Calculated properties

| Formula | Space group | System | Theory | Remark | Result |
|---|---|---|---|---|---|
| sinoite (Si2N2O) | - | substitutional Cr impurity at the Si site (CrSi), charge +1, spin 1/2, about C1 symmetry, nucleus: Cr with 1 O at 1.70 Å and 3 N at 1.75 to 1.77 Å, part of the defect and with the most spin | hybrid DFT (HSE06) | not checked against measurements | quadrupole coupling eQVzz/h of ⁵³Cr -20.4 MHz; field-gradient asymmetry η 0.83 |
| rutile TiO2 with 1 In for Ti and 1 Ta for Ti in 16 formula units | - | lowest arrangement found, stress-free, space group Cm | r2SCAN+rVV10 | not checked against measurements; the rutile cell can't hold a distortion that may lower it | largest displacement of O from its ideal site 0.18 Å |
| LiNbO3-type LiTaO3 | - | substitutional Ag impurity at the Li site (AgLi), each chemical potential set to the energy per atom of the pure element | rev-vdW-DF2 with HSE06 band edges | not checked against measurements | formation energy with Fermi level in mid gap 4.35 eV; most stable charge with Fermi level in mid gap 0.00 e |
| (101) surface of α-cristobalite SiO2 with 4.9 Q³ silanols/nm² | - | band of the bend of OH bonded to B (mixed with the B-O stretch of OH bonded to B; the 2nd highest in wavenumber of 3 such; one mode per cell) at the reacting site before the step B-O-H* + Hf(NMe2)4 → B-O-Hf(NMe2)3* + HNMe2 (earlier: BCl3 binds at O-H and loses Cl as HCl, then H2O replaces the grafted group's Cl with OH, releasing HCl (twice)), slab model with a cell area of 1.6 nm² | DFT (PBEsol) | such values missed their lab check in r2SCAN+rVV10 | harmonic wavenumber 1019 cm-1 |
| amorphous phase of In-Ga-Zn-O with 3:2:1 cation stoichiometry | - | In atom (bonded to 5 O; to 6 O without the defect; 2.92 Å from the defect) at interstitial H (charge +1; as a hydroxyl; nearest metals Ga at 2.4 Å, Ga at 2.6 Å, Ga at 2.6 Å, In at 2.6 Å and In at 2.9 Å) | HSE06 on r2SCAN geometries | such values missed their lab check, which had only other elements; a learned potential made the glass | quadrupole coupling C_Q of ¹¹⁵In 224 MHz |
| layered hexagonal AlN co-doped with 8.33 cat% Sr and 8.33 cat% Zr, held flat | - | zero external stress, random alloy modelled by one Al40Sr4Zr4N48 SQS | DFT (LDA) | not checked against measurements | lattice constant a 3.393 Å; lattice constant c 4.291 Å |
| As substituting for Si at the coincidence interface of tetragonal MoSi2(110) with Ru(0001) | - | one solute atom per 1.24 nm², matched at 7:19 surface cells, rotated by 4.2°, Ru strained by 1.6% and 1.3% | RPBE | not checked against measurements; an idealized interface, with no sites tried inside the Ru | segregation energy from a substitutional site in bulk MoSi2 (negative if bound) (most stable site) -0.38 eV |
| twofold-coordinated O with a dangling bond (bonded to two Hf) near the a-HfO2/monolayer-MoS2 interface | - | 1.5 angstroms inside the HfO2 (amorphous) from interface 2 | HISS | one site in one model; the same calculation in HSE06 missed its lab check | transition level above valence band of monolayer MoS2 (+1/-1) 0.63 eV |
| amorphous ternary oxide containing indium and gallium in a mole ratio of 2 to 1 | - | O atom (bonded to 1 In and 2 Ga; 2.52 Å from the defect) at an O vacancy holding two H (charge +2; as one H on metal and a hydroxyl; the missing O was bonded to 1 In and 2 Ga; nearest metals Ga at 2.0 Å, Ga at 2.1 Å, In at 2.4 Å, In at 3.0 Å and Ga at 3.7 Å) | DFT (r2SCAN) | not checked against measurements; a learned potential made the glass; without the cell's charged background, about 0.2 eV higher per unit of positive charge; with the core hole its sign may differ | initial-state O 1s binding-energy shift (relative to its element's mean in the defect-free film) 0.93 eV; initial-state O 1s binding-energy shift (relative to the same atom without the defect) 0.38 eV |
| substitutional Ta on Si sites at the (114)[1-10] symmetric tilt grain boundary of C11b-WSi2 | - | 0.82 nm² per solute atom | DFT (r2SCAN) | not checked against measurements; the fracture surfaces are metastable | Rice-Wang change in the work of separation per solute atom (negative if embrittling) (solute left where the cleavage finds it) 0.26 eV; change in the work of separation per area (solute left where the cleavage finds it) 0.05 J/m²; free-surface segregation energy from a substitutional site in bulk WSi2 (negative if bound) (solute left where the cleavage finds it) -1.85 eV |
| outward diffusion of C at the Si/Ti-terminated C54-TiSi2(131) surface | - | axes a < b < c, 1.4 C atoms/nm², from its most stable site up to 2.15 Å deep to that on the surface | rev-vdW-DF2 | not checked against measurements; a host atom moved far off its site; a lower minimum on the inner side makes the barrier from there higher; the highest saddle may be that of a move along the surface; the saddle leads to a state with a displaced host atom | overall barrier (without zero-point energy) 0.38 eV |
| fluorite CaF2 | - | La-vacancy pair (LaCa–VF), lowest formation energy configuration for each q | DD-r2SCAN | the supercell may bias an open shell's anisotropy; not checked against measurements | lowest principal value of the elastic dipole (positive if it expands the crystal) (charge +1, Fermi level at the valence band top) 5.6 eV; middle principal value of the elastic dipole (positive if it expands the crystal) (charge +1, Fermi level at the valence band top) 6.5 eV; highest principal value of the elastic dipole (positive if it expands the crystal) (charge +1, Fermi level at the valence band top) 6.5 eV |
| amorphous In-Ga oxide (In:Ga = 3:1) | - | In atom (bonded to 5 O; 3.55 Å from the defect) at interstitial H (charge -1; as a hydroxyl; nearest metals In at 2.5 Å, In at 2.6 Å, In at 2.8 Å, In at 3.0 Å and In at 3.3 Å) | DFT (r2SCAN) | such values missed their lab check, which had only other elements; a learned potential made the glass; it may ionize in a larger cell; metals trap two of the electrons, and in HSE06 such forms are almost never as stable as charge +1 | quadrupole coupling C_Q of ¹¹⁵In -254 MHz; field-gradient asymmetry η 0.76 |
| GaP | - | N-vacancy pair (NP–VP), charge 0, spin 1/2, about C1 symmetry, nucleus: Ga with 1 N at 2.03 Å and 3 P at 2.38 to 2.40 Å, 3.39 Å from the atom with the most spin | PBEsol on HSE06 geometries | this charge is never the stable one | net spin on the atom (in its Voronoi cell) 0.018 electrons |
| orthorhombic Hf0.5Zr0.5O2 between TiN(111) electrodes | - | O atom (bonded to 2 Hf at 2.06 to 2.11 Å and 1 Zr at 2.07 Å; 2.4 Å from the defect's centre; 3.6 Å into the orthorhombic Hf0.5Zr0.5O2 from the electrode's outer plane that the polarization points away from) at F on O's site (1.4 Å outside the electrode's outer plane that the polarization points away from) in a stack | r2SCAN ΔSCF | atoms' shifts narrowly missed their lab check; one small model of the interface; atoms move off their sites; the stack's own moments are left out; the shift's zero is unsure by a few tenths of an eV | core-level O 1s binding-energy shift (relative to the mean line 3 to 5.5 Å from the metal in the orthorhombic Hf0.5Zr0.5O2 without the defect) -0.39 eV |
| Rh-doped stepped Ir(211) (one dopant atom on the Ir site 4.6 Å below the surface) | - | - | r2SCAN+rVV10 on rescaled rev-vdW-DF2 geometries | the same calculation in rev-vdW-DF2 missed its lab check on pure metals | substitution energy (Rh taken from solid Rh, Ir returned to solid Ir) -0.08 eV |
| NbC | Fm-3m, #225 | Si at an interstitial site (Si_i) | DFT (r2SCAN) | not checked against measurements | solution energy (against bulk Si) 6.04 eV |
| amorphous ternary oxide containing indium and zinc in a mole ratio of 1 to 2 | - | O atom (bonded to 2 In and 1 Zn; 3.36 Å from the defect) at interstitial H (charge +1; as a hydroxyl; nearest metals Zn at 2.3 Å, Zn at 2.5 Å, In at 2.7 Å, In at 2.7 Å and In at 2.7 Å) | HSE06 on r2SCAN geometries | such values missed their lab check; a learned potential made the glass | quadrupole coupling C_Q of ¹⁷O 2.99 MHz |
| gaseous ScCl2(NEt2) | - | name: dichloro(diethylamido)scandium | binary-encounter-Bethe (BEB) theory on Hartree-Fock orbitals with an ωB97M-V threshold | not checked against measurements | peak total electron-impact ionization cross section 21.7 Å²; electron energy at the peak of the ionization cross section 74 eV |
| tetragonal SrTiO3 | I4/mcm, #140 | substitutional Ru impurity at the Ti site (RuTi), spin-1 center in the 0 charge state, symmetry close to C1 | PBEsol on HSE06 geometries | some of the distortion may be the host's own | net spin on all the O atoms 0.69 electrons; net spin on all the Ru atoms 1.24 electrons; net spin on all the Sr atoms 0.02 electrons; net spin on all the Ti atoms 0.04 electrons |
| c-BAs | - | H at an interstitial site (H_i), μ_tot(q = 0) = 1 μB, μ_tot(q = -1) = 0 μB, q = -1 in a metastable atomic configuration | DD-r2SCAN | such values missed their lab check | relaxation energy (charge 0, from the geometry of charge -1) 0.17 eV; Huang Rhys factor (charge 0, from the geometry of charge -1) 7.3; effective phonon energy (charge 0, along the 0/-1 configuration coordinate) 23 meV; relaxation energy (charge -1, from the geometry of charge 0) 0.13 eV; Huang Rhys factor (charge -1, from the geometry of charge 0) 6.8; effective phonon energy (charge -1, along the 0/-1 configuration coordinate) 19 meV |
| 2H-MoS2 (P63/mmc) with F on 1% of the S sites (3.7×10²⁰ cm⁻³) | - | bulk layered crystal, periodic array of neutral dopants, at the undoped r2SCAN+rVV10 lattice, site symmetry m, no spin-orbit coupling | r2SCAN on r2SCAN+rVV10 geometries | not checked against measurements; another form is close in energy, and other methods may prefer it; other states lie between the host-like edges | calculated change in the band gap on doping (between the host-like band edges) -0.004 eV |
| amorphous Ga2O3 network | - | one Ar atom | PBE0-D3(BJ) on r2SCAN+rVV10 geometries | not checked against measurements; a learned potential made the glass; in some cells a lower path may be missing, or the top is approximate, as no saddle converged, or one of the path's saddles is unconfirmed, so the barrier may be too low, or what the saddle joins is unconfirmed | barrier to permeation (highest point of the easiest path through the glass, relative to the free gas, median over 5 cells) 4.23 eV; barrier to diffusion (highest point of the easiest path through the glass, relative to the lowest site, median over 5 cells) 3.35 eV |
| gaseous TaF(NH2) | - | name: amidofluorotantalum | binary-encounter-Bethe (BEB) theory on G0W0 levels//ωB97X-D3(BJ) | not checked against measurements; a ground state's spin is unsure | total electron-impact ionization cross section at 50 eV 9.60 Å²; total electron-impact ionization cross section at 70 eV 9.94 Å²; total electron-impact ionization cross section at 100 eV 9.62 Å²; total electron-impact ionization cross section at 200 eV 7.71 Å²; total electron-impact ionization cross section at 500 eV 4.61 Å²; total electron-impact ionization cross section at 1000 eV 2.82 Å² |
| amorphous phase of In-Ga-Zn-O with 2:3:1 cation stoichiometry | - | O atom (bonded to 1 In and 2 Zn; 3.30 Å from the defect) at an O vacancy (charge 0; the missing O was bonded to 1 In, 1 Ga and 2 Zn; nearest metals Ga at 1.3 Å, Zn at 1.8 Å, Zn at 1.9 Å, In at 2.4 Å and In at 3.3 Å) | DFT (r2SCAN) | not checked against measurements; a learned potential made the glass; with the core hole its sign may differ | initial-state O 1s binding-energy shift (relative to its element's mean in the defect-free film) -0.28 eV; initial-state O 1s binding-energy shift (relative to the same atom without the defect) 0.03 eV |
| SiH2(NHtBu)2 adsorbed on bare In0.5Ga0.5As(110) | - | non-dissociative adsorption, θ = 0.51 nm⁻² | HSE06-D3//r2SCAN+rVV10 | the same calculation in r2SCAN+rVV10 missed its lab check; the alloy is an ordered stand-in | adsorption energy (negative if bound) -1.45 eV |
| the reaction SiH2I2* → SiHI2* + H* on Si-terminated TaSi2(10-12) precovered with 6.5 I per nm² | - | 1.53 nm² cell | RPBE//rev-vdW-DF2 | the barrier may be far too high, as the path may not begin at the reactant's lowest pose; the surface itself rearranges; the search may have missed a lower arrangement of the layer; a lower path, on which other bonds change too, may exist; it binds differently on the clean surface; the clean surface's value is doubtful | energy of the transition state less that on the clean surface, both relative to the gas 3.61 eV |
| PtAl2 | Fm-3m, #225 | Co diffusion via vacancies, Al sublattice, paired with V_Al, rich limits at the elemental references or the onset of spontaneous vacancy formation, other compounds not considered | optB86b-vdW on r2SCAN geometries | the same calculation in r2SCAN missed its lab check; diffusion in real samples may be far faster | activation energy of diffusion with equilibrium vacancies (Pt-rich) 2.01 eV; activation energy of diffusion with equilibrium vacancies (Al-rich) 3.34 eV |
| Re_In in free-standing monolayer InSe | - | - | hybrid DFT (HSE06) | such sites, shapes and spins missed their lab check | net spin moment (charge +2) 2 μB; distance from the Re atom to its nearest neighbour, Se (charge +2) 2.32 Å; Bader charge of the Re atom (charge +2) 0.68 e; net spin moment (charge +1) 3 μB; distance from the Re atom to its nearest neighbour, Se (charge +1) 2.39 Å; Bader charge of the Re atom (charge +1) 0.64 e |
| one adsorbed Re atom on an Cu(111) substrate | - | - | r2SCAN+rVV10 | - | distance to the nearest Cu atom (at its lowest site) 2.47 Å; height above the clean surface's outermost atom (at its lowest site) 1.94 Å; Bader charge (at its lowest site) 0.16 e; magnitude of its Hirshfeld spin moment (at its lowest site) 4.05 μB; energy in the hcp hollow less that in the fcc hollow 0.009 eV |
| amorphous ternary oxide containing indium and zinc in a mole ratio of 1 to 5 | - | Zn atom (bonded to 4 O; 2.62 Å from the defect) at interstitial H (charge +1; as a hydroxyl; nearest metals Zn at 2.4 Å, Zn at 2.6 Å, Zn at 2.6 Å, Zn at 2.8 Å and Zn at 2.9 Å) | DFT (r2SCAN) | such values missed their lab check; a learned potential made the glass; includes a lasting rearrangement of the glass | quadrupole coupling C_Q of ⁶⁷Zn 23.0 MHz; field-gradient asymmetry η 0.38 |
| ZnO:Ce (P6₃mc) with [Ce] = 8.8×10²⁰ cm⁻³ (2.08% of Zn sites) | - | periodic neutral dopants, r2SCAN lattice of the undoped material, dopant site symmetry m, SOC not included | DFT (r2SCAN) | not checked against measurements; another form is close in energy, and other methods may prefer it; the relaxation didn't fully converge | dopant scattering potential for electrons (rms matrix element times cell volume, between states 0.60 Å⁻¹ apart and 1.05 eV from the band edge) 38 eV Å³ |